Relaxed structures from a DFT study of these cases:
- an O vacancy with added N near the interface of amorphous HfO2 on amorphous SiO2
- an O vacancy near the interface of amorphous HfO2 on amorphous SiO2

They can include metastable forms and reference structures, such as a clean host or a free molecule. Learned potentials proposed many of the starting structures, and made any amorphous part.

A periodic cell (Hf40NO149Si35, charge +5), relaxed in r2SCAN:
225
Lattice="11 0 0 0 11 0 0 0 24.3671" pbc="T T T"
Si 8.328 2.423 0.094
O 7.502 3.903 0.292
O 7.284 1.252 0.389
Hf 3.475 10.56 0.403
O 1.373 3.209 0.468
Hf 4.576 7.307 1.061
O 0.961 8.54 1.074
Hf 7.322 10.351 1.12
O 9.549 2.606 1.182
Hf 10.817 4.331 1.165
O 6.366 8.335 1.218
O 8.96 8.917 1.325
O 8.588 6.337 1.494
Hf 10.727 10.386 1.563
O 1.692 0.105 1.751
Hf 2.404 2.144 2.018
O 3.839 9.274 2.015
O 8.925 0.228 2.112
O 4.077 0.775 2.059
O 0.378 5.857 2.339
Hf 7.461 4.967 2.426
O 5.544 5.633 2.411
O 3.139 6.736 2.416
O 3.988 3.328 2.651
O 6.311 10.904 2.819
O 7.184 2.927 2.88
Hf 5.475 1.885 3.012
O 0.915 3.263 3.02
O 9.419 4.266 3.012
Hf 9.058 7.666 3.056
Hf 9.111 2.058 3.233
Hf 1.365 7.464 3.154
O 10.758 9.065 3.272
O 10.797 0.811 3.493
Hf 3.09 10.329 3.501
Hf 3.916 5.233 3.592
O 2.556 1.284 3.983
O 7.674 6.362 3.958
O 8.192 9.109 4.096
Hf 0.061 4.786 4.309
O 1.982 5.849 4.497
O 10.476 6.911 4.461
O 2.362 8.697 4.456
O 8.243 0.611 4.652
Hf 6.558 10.295 4.692
Hf 9.849 10.343 4.686
O 5.537 1.498 4.903
O 4.491 10.137 4.867
O 9.975 2.753 5.03
Hf 1.006 1.871 5.064
O 4.643 6.445 5.103
O 4.007 3.93 5.315
O 6.15 8.428 5.548
O 1.279 3.785 5.648
Hf 6.636 6.317 5.735
O 0.407 0.099 5.837
O 7.375 4.424 5.854
Hf 4.118 8.425 6.052
O 10.093 5.139 6.157
O 9.948 9.133 6.338
Hf 4.389 2.246 6.481
Hf 2.665 5.041 6.501
Hf 10.071 7.124 6.593
O 2.392 1.651 6.702
Hf 8.947 3.596 6.65
O 8.076 6.942 7.014
N 8.726 0.481 7.082
O 8.088 1.594 7.086
O 0.913 7.722 7.053
O 3.333 6.863 7.299
O 2.724 9.788 7.253
Hf 0.743 9.785 7.366
O 5.037 0.497 7.475
O 5.834 2.932 7.768
O 5.04 8.803 7.845
O 8.169 10.662 7.84
O 3.384 3.658 7.921
O 10.864 2.995 7.961
O 1.298 5.3 7.998
O 5.868 5.875 8.04
Hf 1.64 2.117 8.539
O 8.702 4.25 8.607
O 0.36 0.393 8.655
Hf 6.518 1.18 8.689
Hf 1.88 7.154 8.79
Hf 7.793 6.15 8.918
O 9.887 6.559 8.868
Hf 3.945 10.297 8.919
Hf 10.79 4.574 9.233
Hf 4.987 4.141 9.287
Hf 4.954 7.403 9.275
O 0.533 8.779 9.285
O 3.221 1.186 9.459
O 3.204 8.481 9.573
O 8.4 1.56 9.665
O 6.986 7.77 9.696
O 5.94 10.536 9.749
O 3.677 5.859 9.828
Hf 9.792 0.129 9.987
O 5.889 2.359 10.208
O 1.295 3.396 10.234
O 6.734 4.873 10.241
O 0.995 6.153 10.443
O 9.081 9.302 10.505
Hf 7.932 3.284 10.724
Hf 10.503 7.745 10.728
O 3.892 3.645 10.99
O 9.858 3.8 10.98
Hf 7.022 9.342 11.09
O 5.099 8.274 11.215
O 3.79 10.534 11.28
O 10.757 0.866 11.376
Hf 4.116 1.615 11.436
Hf 2.557 5.062 11.51
O 9.05 6.597 11.591
O 7.666 0.049 11.884
Hf 0.255 2.654 12.044
Si 4.237 9.277 12.197
O 2.343 1.9 12.373
O 0.48 7.998 12.38
O 7.802 2.587 12.503
O 5.497 1.394 12.784
O 7.395 8.122 12.811
Si 7.107 1.175 12.942
O 3.534 5.951 12.928
O 1.129 4.348 12.955
Si 8.538 6.953 13.089
O 5.547 9.712 13.14
O 3.138 8.692 13.198
Si 1.92 1.457 13.935
O 0.378 1.909 13.875
O 7.814 5.783 13.91
Si 0.209 7.686 13.959
O 9.587 7.727 14.04
Si 6.355 8.6 14.047
O 2.187 10.903 14.055
O 9.776 4.22 14.196
Si 4.378 6.079 14.314
O 5.469 7.31 14.3
O 7.616 0.78 14.408
Si 0.35 4.659 14.432
O 5.093 4.643 14.541
O 0.627 6.235 14.496
Si 2.462 9.401 14.52
O 2.877 2.277 14.912
O 1.035 8.733 14.851
Si 8.477 4.802 15.046
O 7.289 9.264 15.156
O 7.283 3.883 15.663
O 3.525 6.413 15.657
O 3.504 9.359 15.749
Si 7.724 10.787 15.666
O 0.797 3.97 15.794
Si 5.666 4.016 15.943
O 4.99 2.592 16.334
O 9.173 5.603 16.266
Si 3.447 2.108 16.432
O 9.168 10.916 16.395
O 6.565 0.16 16.7
O 3.128 0.606 16.899
O 0.295 1.511 16.879
Si 0.91 3.027 17.112
O 5.189 5.035 17.128
Si 4.235 6.364 17.133
Si 3.406 10.061 17.231
O 2.505 3.003 17.402
O 5.26 7.596 17.428
Si 10.026 0.713 17.539
Si 8.896 5.838 17.851
O 7.629 6.772 17.991
O 2.368 9.164 18.085
Si 6.209 10.57 18.147
O 4.684 10.119 18.184
O 9.132 1.871 18.266
O 3.086 6.545 18.258
O 0.096 3.642 18.366
Si 6.464 7.703 18.519
O 7.032 9.226 18.547
O 8.572 4.417 18.552
O 10.161 6.52 18.569
O 10.451 10.685 18.734
Si 9.624 3.264 18.934
Si 2.584 7.88 19.065
O 6.51 0.741 19.188
O 1.2 7.592 19.782
Si 10.665 7.211 19.927
O 5.997 7.198 19.999
O 9.828 8.572 20.241
Si 9.979 10.182 20.206
O 3.616 8.22 20.283
Si 7.18 0.654 20.629
O 9.678 3.164 20.56
O 8.601 10.898 20.65
Si 4.792 7.439 21.053
O 7.29 2.169 21.157
O 10.582 6.165 21.191
O 0.062 10.609 21.367
Si 8.505 3.095 21.641
O 6.15 10.838 21.577
O 4.229 6.048 21.692
O 7.872 4.528 22.107
O 5.386 8.385 22.274
O 1.198 1.62 22.636
O 2.825 3.88 22.719
Si 6.065 9.774 22.741
Si 0.548 0.125 22.788
Si 10.744 6.468 22.761
Si 4.034 4.992 22.911
O 9.056 2.434 23.033
O 5.385 4.066 23.01
O 1.139 7.315 23.013
O 9.55 7.445 23.19
Si 6.823 4.697 23.319
O 1.77 10.06 23.357
Si 2.154 2.624 23.467
O 7.508 9.492 23.48
O 10.708 5.191 23.787
O 6.668 6.211 23.826
O 10.539 -0.001 24.05
Si 1.697 8.454 23.963
O 5.294 10.442 24.038
O 3.305 8.432 24.184
O 3.14 1.64 24.336
O 3.899 5.81 24.296
Hf 7.992 7.63 24.278

A periodic cell (Hf40NO149Si35, charge +4, net moment 1 μB), relaxed in r2SCAN:
225
Lattice="11 0 0 0 11 0 0 0 24.3671" pbc="T T T"
Si 8.306 2.444 0.102
O 7.509 3.939 0.277
Hf 3.495 10.564 0.422
O 7.246 1.299 0.464
O 1.415 3.215 0.488
O 9.567 2.649 1.135
Hf 4.595 7.329 1.108
O 0.981 8.553 1.064
Hf 10.857 4.345 1.182
O 6.39 8.337 1.236
Hf 7.331 10.375 1.18
O 8.969 8.929 1.368
O 8.603 6.364 1.515
Hf 10.777 10.384 1.57
O 1.748 0.105 1.74
O 8.986 0.258 2.03
Hf 2.455 2.147 2.042
O 3.889 9.27 2.024
O 4.129 0.776 2.075
Hf 7.483 4.988 2.444
O 5.561 5.652 2.421
O 0.42 5.866 2.35
O 3.151 6.745 2.45
O 4.037 3.32 2.676
O 7.23 2.966 2.876
O 6.372 10.908 2.906
Hf 5.564 1.862 3.021
O 0.943 3.258 3.032
O 9.457 4.293 2.995
Hf 9.057 7.694 3.093
Hf 9.181 2.07 3.192
Hf 1.374 7.459 3.203
O 10.774 9.06 3.292
O 10.858 0.788 3.469
Hf 3.18 10.336 3.525
Hf 3.936 5.231 3.607
O 2.58 1.265 3.994
O 7.689 6.37 3.981
O 8.21 9.148 4.147
Hf 0.046 4.773 4.348
O 8.334 0.724 4.491
O 1.992 5.856 4.53
O 10.484 6.89 4.478
O 2.397 8.726 4.468
Hf 9.852 10.383 4.689
O 5.574 1.528 4.925
O 4.558 10.148 4.907
Hf 6.639 10.351 4.875
O 10.021 2.78 5.002
Hf 1.027 1.876 5.069
O 4.667 6.463 5.1
O 4.019 3.951 5.331
O 6.187 8.435 5.597
O 1.294 3.781 5.668
Hf 6.65 6.295 5.761
O 0.3 0.188 5.915
O 7.386 4.406 5.869
Hf 4.153 8.423 6.065
O 10.044 5.085 6.183
O 10.005 9.098 6.304
Hf 4.415 2.253 6.489
Hf 2.672 5.046 6.512
Hf 10.08 7.082 6.598
O 2.41 1.643 6.69
Hf 8.901 3.447 6.662
N 8.027 0.063 6.828
O 7.988 1.468 6.977
O 8.086 6.946 7.019
O 0.932 7.678 7.048
O 2.739 9.775 7.228
O 3.357 6.856 7.321
Hf 0.756 9.759 7.336
O 5.022 0.508 7.488
O 5.852 2.942 7.772
O 3.39 3.649 7.926
O 5.049 8.805 7.865
O 10.839 2.957 7.96
O 1.297 5.281 8.008
O 5.868 5.871 8.023
O 8.165 10.533 8.019
Hf 1.644 2.106 8.518
O 0.414 0.369 8.613
O 8.684 4.227 8.591
Hf 6.581 1.165 8.65
Hf 1.882 7.144 8.798
Hf 7.786 6.129 8.901
O 9.877 6.541 8.881
Hf 3.952 10.304 8.918
Hf 10.766 4.556 9.208
Hf 4.99 4.121 9.289
Hf 4.947 7.394 9.279
O 0.515 8.772 9.252
O 3.204 1.181 9.458
O 3.197 8.482 9.573
O 8.388 1.605 9.683
O 6.979 7.739 9.704
Hf 9.754 0.122 9.805
O 3.669 5.853 9.835
O 5.923 10.548 9.759
O 5.883 2.342 10.19
O 1.288 3.395 10.214
O 6.72 4.872 10.242
O 0.985 6.159 10.447
O 9.074 9.324 10.485
Hf 7.917 3.284 10.741
Hf 10.481 7.758 10.712
O 3.881 3.634 10.99
O 9.848 3.811 10.973
Hf 7.026 9.352 11.059
O 10.689 0.881 11.236
O 5.099 8.284 11.219
O 3.774 10.533 11.284
Hf 4.124 1.608 11.415
Hf 2.53 5.045 11.495
O 9.04 6.623 11.614
O 7.597 0.036 11.919
Hf 0.239 2.606 11.979
Si 4.221 9.276 12.196
O 2.329 1.873 12.339
O 0.449 8.022 12.371
O 7.776 2.588 12.521
O 5.464 1.415 12.809
O 7.367 8.144 12.816
O 1.095 4.319 12.929
O 3.501 5.936 12.927
Si 7.073 1.181 12.959
Si 8.517 6.985 13.102
O 3.107 8.671 13.177
O 5.483 9.719 13.187
O 0.348 1.868 13.82
Si 1.895 1.435 13.894
O 7.801 5.816 13.937
Si 0.186 7.687 13.944
Si 6.319 8.606 14.049
O 2.165 10.883 14.045
O 9.567 7.757 14.056
O 9.738 4.213 14.199
Si 4.351 6.076 14.304
O 5.445 7.303 14.298
O 7.591 0.791 14.427
Si 0.319 4.642 14.392
O 5.073 4.642 14.534
O 0.589 6.22 14.454
Si 2.447 9.382 14.501
O 2.843 2.257 14.883
O 1.028 8.709 14.854
Si 8.46 4.813 15.055
O 7.256 9.262 15.167
O 7.262 3.895 15.669
O 3.502 6.404 15.654
O 3.49 9.345 15.733
Si 7.7 10.783 15.669
O 0.777 3.959 15.757
Si 5.643 4.012 15.932
O 4.966 2.583 16.303
O 9.167 5.592 16.286
Si 3.424 2.095 16.397
O 9.145 10.905 16.404
O 6.55 0.163 16.712
O 3.116 0.596 16.883
O 0.273 1.508 16.857
Si 0.891 3.023 17.078
O 5.156 5.018 17.127
Si 4.213 6.353 17.127
Si 3.39 10.05 17.21
O 2.486 2.994 17.369
O 5.247 7.579 17.422
Si 10.012 0.709 17.534
Si 8.887 5.831 17.868
O 7.607 6.749 17.998
O 2.349 9.158 18.07
Si 6.188 10.552 18.147
O 4.665 10.098 18.168
O 9.126 1.869 18.27
O 0.09 3.641 18.34
O 3.07 6.544 18.259
Si 6.445 7.688 18.517
O 7.017 9.21 18.539
O 8.575 4.413 18.581
O 10.139 6.533 18.593
O 10.457 10.693 18.732
Si 9.632 3.258 18.941
Si 2.575 7.884 19.061
O 6.473 0.712 19.2
O 1.193 7.598 19.783
Si 10.657 7.226 19.945
O 5.979 7.197 20
Si 9.991 10.207 20.213
O 3.611 8.238 20.271
O 9.834 8.596 20.257
Si 7.183 0.678 20.623
O 9.713 3.152 20.566
O 8.608 10.925 20.639
O 7.295 2.219 21.068
Si 4.786 7.473 21.062
O 10.581 6.187 21.212
O 0.079 10.643 21.363
Si 8.513 3.097 21.625
O 6.185 10.903 21.631
O 4.212 6.097 21.718
O 7.915 4.542 22.092
O 5.397 8.444 22.25
O 1.245 1.631 22.645
O 2.859 3.898 22.742
Si 0.59 0.135 22.79
Si 10.771 6.487 22.783
Si 6.094 9.807 22.768
Si 4.059 5.024 22.93
O 8.988 2.385 23.016
O 5.421 4.111 22.973
O 1.181 7.316 23.01
O 9.601 7.483 23.227
Si 6.86 4.735 23.297
O 1.812 10.061 23.336
Si 2.196 2.634 23.489
O 7.532 9.514 23.506
O 10.736 5.202 23.796
O 6.721 6.256 23.774
Si 1.728 8.461 23.964
O 10.591 0.001 24.051
O 5.321 10.455 24.067
O 3.333 8.438 24.196
O 3.188 1.649 24.347
O 3.945 5.822 24.325
Hf 8.026 7.66 24.304

A periodic cell (Hf40NO149Si35, charge +5), relaxed in HSE06:
225
Lattice="11 0 0 0 11 0 0 0 24.3671" pbc="T T T"
Si 8.325 2.424 0.085
O 7.504 3.901 0.273
O 7.288 1.253 0.382
Hf 3.47 10.571 0.408
O 1.375 3.213 0.463
Hf 4.56 7.326 1.063
O 0.949 8.559 1.064
Hf 7.316 10.36 1.114
O 9.542 2.611 1.173
Hf 10.817 4.329 1.166
O 6.354 8.335 1.2
O 8.946 8.924 1.325
O 8.564 6.351 1.494
Hf 10.722 10.375 1.555
O 1.683 0.108 1.759
Hf 2.382 2.146 2.027
O 3.829 9.287 2.016
O 8.928 0.234 2.1
O 4.056 0.783 2.083
O 0.348 5.873 2.34
Hf 7.45 4.969 2.418
O 5.533 5.631 2.418
O 3.126 6.736 2.408
O 3.966 3.328 2.647
O 6.303 10.922 2.814
O 7.17 2.929 2.881
Hf 5.456 1.896 3.033
O 0.886 3.28 2.987
O 9.403 4.264 2.996
Hf 9.048 7.667 3.051
Hf 9.099 2.049 3.222
Hf 1.361 7.456 3.162
O 10.747 9.062 3.274
O 10.783 0.805 3.524
Hf 3.081 10.344 3.502
Hf 3.9 5.23 3.584
O 7.667 6.361 3.949
O 2.515 1.285 4.003
O 8.184 9.111 4.096
Hf 0.041 4.783 4.296
O 2.362 8.703 4.45
O 1.966 5.855 4.481
O 10.461 6.909 4.465
O 8.234 0.603 4.651
Hf 6.549 10.293 4.678
Hf 9.84 10.34 4.702
O 5.512 1.499 4.917
O 4.481 10.139 4.869
O 9.957 2.761 5.019
Hf 0.976 1.867 5.105
O 4.624 6.44 5.104
O 3.982 3.923 5.286
O 6.125 8.424 5.535
O 1.268 3.793 5.618
Hf 6.622 6.325 5.723
O 0.354 0.117 5.904
O 7.365 4.435 5.853
Hf 4.097 8.425 6.039
O 10.076 5.125 6.152
O 9.927 9.119 6.349
Hf 4.359 2.269 6.506
Hf 2.657 5.039 6.491
Hf 8.925 3.59 6.642
Hf 10.07 7.107 6.58
O 2.341 1.688 6.767
O 8.075 6.942 6.997
N 8.697 0.466 7.117
O 8.082 1.571 7.096
O 0.895 7.724 7.058
O 3.323 6.869 7.293
O 2.655 9.811 7.298
Hf 0.671 9.765 7.427
O 4.989 0.523 7.505
O 5.845 2.93 7.76
O 5.009 8.824 7.828
O 10.836 2.982 7.94
O 3.454 3.732 7.879
O 8.143 10.67 7.878
O 1.287 5.299 7.984
O 5.865 5.898 8.018
Hf 1.5 1.983 8.599
O 8.694 4.258 8.602
Hf 6.49 1.191 8.696
O 0.22 0.342 8.755
Hf 1.881 7.141 8.788
Hf 7.788 6.154 8.888
O 9.877 6.546 8.875
Hf 3.916 10.297 8.916
Hf 10.793 4.564 9.216
Hf 4.942 7.407 9.248
Hf 4.971 4.15 9.272
O 0.556 8.716 9.309
O 3.181 1.181 9.481
O 3.207 8.472 9.572
O 8.358 1.622 9.658
O 6.972 7.773 9.683
O 3.68 5.867 9.833
O 5.937 10.536 9.763
Hf 9.633 0.149 10.174
O 5.857 2.384 10.198
O 1.255 3.34 10.213
O 6.722 4.901 10.22
O 1 6.117 10.436
O 9.078 9.238 10.518
Hf 7.928 3.332 10.711
Hf 10.514 7.707 10.741
O 3.87 3.65 10.985
O 9.856 3.816 10.973
Hf 7.002 9.297 11.076
O 5.092 8.263 11.204
O 3.787 10.533 11.278
O 10.752 0.882 11.443
Hf 4.114 1.617 11.422
Hf 2.574 5.079 11.527
O 9.068 6.564 11.62
O 7.791 0.046 11.782
Hf 0.25 2.68 12.058
Si 4.249 9.281 12.184
O 2.354 1.916 12.388
O 0.506 7.952 12.389
O 7.843 2.566 12.47
O 5.561 1.333 12.702
O 7.419 8.106 12.806
Si 7.167 1.145 12.872
O 3.555 5.954 12.943
O 1.135 4.368 12.962
Si 8.561 6.941 13.105
O 5.602 9.702 13.084
O 3.165 8.721 13.208
Si 1.924 1.473 13.943
O 0.394 1.953 13.896
O 7.831 5.789 13.939
Si 0.226 7.673 13.967
O 9.606 7.729 14.043
Si 6.38 8.594 14.031
O 2.154 10.913 14.053
O 9.789 4.226 14.22
O 7.664 0.715 14.332
Si 4.401 6.083 14.324
O 5.478 7.323 14.291
Si 0.363 4.657 14.451
O 0.634 6.231 14.529
Si 2.461 9.421 14.515
O 5.12 4.651 14.553
O 1.048 8.731 14.845
O 2.9 2.26 14.924
Si 8.492 4.807 15.071
O 7.304 9.255 15.146
Si 7.764 10.776 15.633
O 7.298 3.885 15.677
O 3.556 6.415 15.667
O 3.497 9.388 15.744
O 0.816 3.97 15.809
Si 5.683 4.016 15.954
O 5.004 2.593 16.336
O 9.183 5.606 16.289
Si 3.464 2.109 16.444
O 9.205 10.922 16.362
O 6.619 0.169 16.673
O 3.142 0.618 16.932
O 0.323 1.511 16.882
Si 0.932 3.025 17.122
O 5.2 5.024 17.141
Si 4.258 6.356 17.143
Si 3.419 10.069 17.231
O 2.525 3.009 17.409
O 5.289 7.577 17.436
Si 10.048 0.713 17.523
Si 8.916 5.833 17.874
O 7.647 6.756 18.028
O 2.396 9.168 18.093
O 4.725 10.107 18.138
Si 6.245 10.565 18.111
O 9.152 1.871 18.239
O 3.106 6.547 18.26
O 0.119 3.628 18.378
Si 6.486 7.704 18.526
O 7.062 9.222 18.514
O 8.602 4.41 18.564
O 10.179 6.52 18.584
O 10.457 10.689 18.723
Si 9.646 3.249 18.933
Si 2.605 7.88 19.065
O 6.525 0.724 19.169
O 1.223 7.586 19.776
Si 10.689 7.215 19.934
O 6.017 7.228 20.012
O 9.865 8.582 20.24
Si 9.995 10.19 20.198
O 3.631 8.221 20.282
Si 7.185 0.635 20.613
O 9.687 3.127 20.555
O 8.605 10.882 20.635
O 7.296 2.146 21.142
Si 4.804 7.446 21.057
O 10.601 6.178 21.2
O 0.066 10.638 21.36
Si 8.509 3.069 21.628
O 6.153 10.825 21.561
O 4.243 6.05 21.68
O 7.879 4.503 22.081
O 5.38 8.391 22.283
O 1.219 1.627 22.634
O 2.844 3.885 22.73
Si 6.058 9.781 22.74
Si 0.559 0.138 22.783
Si 10.75 6.478 22.771
Si 4.053 5 22.904
O 9.051 2.422 23.026
O 5.397 4.07 22.994
O 1.141 7.328 23.018
O 9.557 7.452 23.195
Si 6.839 4.691 23.293
O 1.775 10.07 23.349
Si 2.166 2.631 23.472
O 7.497 9.5 23.482
O 10.717 5.205 23.795
O 6.704 6.206 23.78
O 10.557 0.004 24.046
Si 1.691 8.471 23.961
O 5.285 10.456 24.028
O 3.294 8.448 24.191
O 3.93 5.829 24.281
Hf 7.989 7.635 24.268
O 3.137 1.644 24.352

A periodic cell (Hf40NO149Si35, charge +5), relaxed in HSE06:
225
Lattice="11 0 0 0 11 0 0 0 24.3671" pbc="T T T"
O 3.174 1.64 0.002
Si 8.36 2.415 0.075
O 7.524 3.886 0.262
O 7.339 1.237 0.397
Hf 3.5 10.564 0.418
O 1.408 3.203 0.472
O 0.982 8.558 0.997
O 9.586 2.623 1.148
Hf 4.59 7.326 1.066
Hf 7.363 10.349 1.142
Hf 10.856 4.339 1.181
O 6.386 8.32 1.202
O 8.987 8.889 1.322
O 8.583 6.324 1.471
Hf 10.792 10.33 1.49
O 1.728 0.094 1.744
Hf 2.408 2.134 2.043
O 3.851 9.264 2.023
O 9.022 0.206 2.059
O 4.091 0.766 2.109
Hf 7.469 4.938 2.392
O 5.557 5.608 2.44
O 0.295 5.939 2.36
O 3.145 6.712 2.402
O 3.998 3.304 2.655
O 6.373 10.932 2.849
O 7.215 2.913 2.873
O 0.923 3.332 2.976
O 9.43 4.259 2.986
Hf 9.111 7.616 3.022
Hf 5.511 1.869 3.06
Hf 9.163 2.027 3.194
Hf 1.413 7.441 3.184
O 10.822 9.022 3.243
O 10.864 0.812 3.521
Hf 3.155 10.347 3.523
Hf 3.91 5.196 3.579
O 7.712 6.33 3.936
O 2.521 1.267 4.027
O 8.242 9.084 4.066
Hf 0.013 4.786 4.322
O 1.971 5.858 4.481
O 10.466 6.901 4.52
O 2.423 8.705 4.476
O 8.359 0.617 4.55
Hf 9.905 10.323 4.631
Hf 6.653 10.253 4.736
O 4.562 10.127 4.881
O 5.518 1.536 4.95
O 9.97 2.77 5.011
Hf 0.982 1.87 5.135
O 4.637 6.427 5.103
O 3.957 3.929 5.286
O 6.165 8.38 5.526
O 1.246 3.81 5.631
Hf 6.644 6.278 5.681
O 7.351 4.385 5.864
O 0.232 0.189 5.982
Hf 4.137 8.39 6.004
O 9.992 5.092 6.182
O 9.876 9.137 6.339
Hf 4.364 2.292 6.529
Hf 2.647 5.048 6.494
Hf 10.027 7.106 6.579
Hf 8.904 3.507 6.652
N 7.658 0.004 6.836
O 2.322 1.721 6.793
O 7.795 1.264 6.977
O 8.037 6.923 6.995
O 0.843 7.735 7.069
O 3.289 6.889 7.282
O 2.557 9.883 7.348
Hf 0.592 9.772 7.462
O 4.91 0.567 7.575
O 5.849 2.946 7.8
O 4.955 8.853 7.811
O 10.772 2.965 7.919
O 3.471 3.774 7.876
O 7.767 10.361 7.861
O 1.256 5.299 7.978
O 5.822 5.898 8.046
Hf 1.424 1.946 8.611
O 8.655 4.249 8.598
O 0.125 0.335 8.79
Hf 6.43 1.209 8.775
Hf 1.844 7.148 8.784
Hf 7.747 6.149 8.887
O 9.835 6.543 8.886
Hf 3.837 10.316 8.922
Hf 10.755 4.564 9.195
Hf 4.906 7.43 9.236
Hf 4.936 4.177 9.296
O 0.516 8.714 9.323
O 3.099 1.189 9.521
O 8.309 1.643 9.62
O 3.165 8.475 9.573
O 6.931 7.777 9.683
O 3.651 5.887 9.844
O 5.861 10.539 9.812
Hf 9.554 0.163 10.202
O 5.797 2.404 10.241
O 1.193 3.315 10.187
O 6.7 4.911 10.243
O 0.964 6.119 10.433
O 9.033 9.238 10.515
Hf 7.909 3.353 10.709
Hf 10.475 7.704 10.749
O 3.81 3.665 11.002
O 9.827 3.838 10.972
Hf 6.954 9.289 11.084
O 5.046 8.264 11.212
O 3.724 10.54 11.305
Hf 4.059 1.623 11.443
O 10.674 0.896 11.47
Hf 2.546 5.113 11.543
O 9.033 6.569 11.638
O 7.75 0.06 11.76
Hf 0.215 2.688 12.061
Si 4.208 9.287 12.194
O 2.299 1.917 12.398
O 0.473 7.958 12.395
O 7.811 2.57 12.461
O 5.522 1.337 12.712
O 7.388 8.115 12.818
Si 7.129 1.154 12.866
O 1.107 4.38 12.955
O 3.527 5.972 12.964
Si 8.53 6.951 13.121
O 5.57 9.708 13.085
O 3.133 8.726 13.227
O 0.353 1.974 13.907
Si 1.876 1.477 13.957
O 7.803 5.801 13.961
Si 0.195 7.681 13.974
Si 6.349 8.607 14.041
O 9.576 7.742 14.056
O 2.097 10.916 14.069
O 9.764 4.234 14.216
O 7.643 0.716 14.317
Si 4.378 6.094 14.343
O 5.45 7.336 14.306
Si 0.338 4.665 14.447
O 0.606 6.237 14.527
Si 2.425 9.428 14.531
O 5.102 4.663 14.562
O 2.875 2.251 14.927
O 1.016 8.731 14.862
Si 8.474 4.811 15.079
O 7.276 9.269 15.152
Si 7.752 10.789 15.627
O 7.283 3.885 15.682
O 3.54 6.418 15.691
O 0.805 3.979 15.799
O 3.468 9.4 15.754
Si 5.668 4.02 15.958
O 4.989 2.595 16.328
O 9.179 5.598 16.296
O 9.201 10.934 16.34
Si 3.45 2.112 16.445
O 6.623 0.195 16.679
O 0.321 1.519 16.868
O 3.134 0.627 16.954
Si 0.925 3.034 17.112
O 5.193 5.022 17.151
Si 4.257 6.36 17.16
Si 3.412 10.077 17.243
O 2.517 3.024 17.402
O 5.295 7.579 17.435
Si 10.044 0.718 17.505
Si 8.919 5.834 17.881
O 7.652 6.761 18.032
O 2.4 9.176 18.118
O 4.732 10.107 18.129
Si 6.248 10.573 18.11
O 9.151 1.875 18.226
O 3.12 6.556 18.288
O 0.113 3.638 18.365
Si 6.492 7.712 18.523
O 7.071 9.229 18.501
O 8.6 4.413 18.576
O 10.185 6.522 18.585
O 10.456 10.687 18.697
Si 9.646 3.249 18.927
Si 2.615 7.888 19.09
O 6.525 0.72 19.18
O 1.23 7.585 19.791
Si 10.695 7.215 19.937
O 6.025 7.244 20.011
O 9.877 8.588 20.238
Si 10.013 10.196 20.181
O 3.639 8.234 20.308
O 9.71 3.115 20.545
Si 7.203 0.637 20.616
O 8.628 10.892 20.629
O 7.312 2.153 21.131
Si 4.823 7.458 21.069
O 10.602 6.174 21.199
O 0.109 10.651 21.318
Si 8.532 3.064 21.619
O 6.184 10.833 21.58
O 4.266 6.06 21.691
O 7.915 4.5 22.075
O 5.416 8.398 22.29
O 1.275 1.626 22.622
Si 0.618 0.135 22.743
O 2.876 3.885 22.741
Si 10.791 6.474 22.768
Si 6.092 9.787 22.758
Si 4.084 5 22.907
O 9.073 2.405 23.011
O 5.426 4.067 22.978
O 1.195 7.319 22.97
O 9.607 7.454 23.209
Si 6.868 4.684 23.281
O 1.837 10.067 23.302
Si 2.206 2.627 23.483
O 7.532 9.501 23.495
O 10.775 5.209 23.801
O 6.734 6.198 23.77
Si 1.743 8.467 23.91
O 5.32 10.456 24.048
O 10.613 10.987 24.001
O 3.341 8.444 24.178
O 3.97 5.821 24.29
Hf 8.02 7.628 24.256
